With transition-state theory on rev-vdW-DF2//r²SCAN+rVV10, we obtain for the reaction O-H* + TaCl5 → O-TaCl4* + HCl at a full inhibitor layer of (dimethylamino)trimethylsilane (bound by SiMe3(NMe2) + H* → SiC3H9* + C2H7N; 2.8 per nm²) on amorphous SiO2 with 4.1 OH per nm² (1.45 nm² cell, gas at 10 Pa) (remark: not checked against measurements; one patch of a glass that a learned potential made; the slab has a lower form; with estimated vibrations) a log10 of the net rate per site in s⁻¹ at 250 °C, ignoring competing reactions of -16.3, a log10 of the net rate per site in s⁻¹ at 400 °C, ignoring competing reactions of -12.4 and a log10 of the net rate per site in s⁻¹ at 550 °C, ignoring competing reactions of -9.8.
Calculations on the reaction [C6H7N]* + MoO2Cl2 → [C6H7N]·MoO2Cl2 at a full inhibitor layer of aniline (bound by aniline → aniline*; 0.9 per nm²) on Al2O3 (amorphous, 7.2 surface F per nm²) (1.11 nm² cell, gas at 10 Pa) with transition-state theory on optB88-vdW//r²SCAN+rVV10 (remark: not checked against measurements; one patch of a glass that a learned potential made; the slab has a lower form; with estimated vibrations) yield a log10 of the net rate per site in s⁻¹ at 250 °C, ignoring competing reactions of -9.6, a log10 of the net rate per site in s⁻¹ at 400 °C, ignoring competing reactions of -6.3 and a log10 of the net rate per site in s⁻¹ at 550 °C, ignoring competing reactions of -4.3.
With transition-state theory on optB88-vdW//r²SCAN+rVV10, we obtain for the reaction IMe → C5H7N2* + H* (by C-H scission; IMe = 1,3-dimethylimidazol-2-ylidene) on clean W(110) (1.13 nm² cell, gas at 10 Pa) (remark: r2SCAN+rVV10 missed its lab check on sticking probabilities; assumes that the H is carried off) a log10 of the net rate per site in s⁻¹ at 150 °C, ignoring competing reactions of 1.5, a log10 of the net rate per site in s⁻¹ at 250 °C, ignoring competing reactions of 3.5, a log10 of the net rate per site in s⁻¹ at 350 °C, ignoring competing reactions of 4.3 and a log10 of the net rate per site in s⁻¹ at 450 °C, ignoring competing reactions of 4.3.
Calculations on the reaction Mo(CO)6 → MoC6O6(NH2)* (in which the surface's Si-N bond parts, with what it took from the surface in brackets) at a full inhibitor layer of butanal (bound by butanal → C4H8O*; 0.9 per nm²) on amorphous Si3N4 with surface densities of 4.3 NH2 and 4.3 NH per nm² (1.16 nm² cell, gas at 10 Pa) with transition-state theory on optB88-vdW//r²SCAN+rVV10 (remark: not checked against measurements; from a constrained structure, not a true saddle; its edge-sharing tetrahedra may be unusually reactive; one patch of a glass that a learned potential made; the product can fall back, so it assumes a further step that takes 1 s; the slab has a lower form; with estimated vibrations) yield a log10 of the net rate per site in s⁻¹ at 150 °C, ignoring competing reactions of -9.7, a log10 of the net rate per site in s⁻¹ at 250 °C, ignoring competing reactions of -8.3 and a log10 of the net rate per site in s⁻¹ at 350 °C, ignoring competing reactions of -8.9.
Calculations on the reaction CHO2* + H2 → HCOOH + H* at a full inhibitor layer of HCOOH (bound by HCOOH → CHO2* + ½ H2; 7.6 per nm²) on bare Ru(0001) (1.57 nm² cell, gas at 10 Pa) with transition-state theory on r²SCAN+rVV10 (remark: this method missed its lab check on layers' densities and losses) yield a log10 of the net rate per site in s⁻¹ at 150 °C, ignoring competing reactions of -5.3, a log10 of the net rate per site in s⁻¹ at 250 °C, ignoring competing reactions of -3.3, a log10 of the net rate per site in s⁻¹ at 350 °C, ignoring competing reactions of -2.3 and a log10 of the net rate per site in s⁻¹ at 450 °C, ignoring competing reactions of -1.6.
Calculations on the reaction O-H* + HfI4 → O-HfI3* + HI at a full inhibitor layer of acetylacetone (enol) (bound by Hacac + OH* → C5H7O2* + H2O; 3.3 per nm²), less one molecule per cell, on amorphous HfO2 with 6.7 OH per nm² (1.19 nm² cell, gas at 10 Pa) with transition-state theory on r²SCAN+rVV10 (remark: not checked against measurements; an unconfirmed saddle; one patch of a glass that a learned potential made; the separated products may be too high; with estimated vibrations) yield a log10 of the net rate per site in s⁻¹ at 150 °C, ignoring competing reactions of -1.6, a log10 of the net rate per site in s⁻¹ at 250 °C, ignoring competing reactions of 0.1 and a log10 of the net rate per site in s⁻¹ at 350 °C, ignoring competing reactions of -0.2.